At the DFT-r2SCAN level, a neutral vacant nickel site (Va_Ni) in Ni5Pd7 intermetallic (C2/m, #12) shows a change of the net moment by a vacancy of -0.68 μB.
At the r2SCAN+rVV10 level, AlTaWO6 (Cmmm) shows a shear modulus of 124 GPa and a Young's modulus of 321 GPa.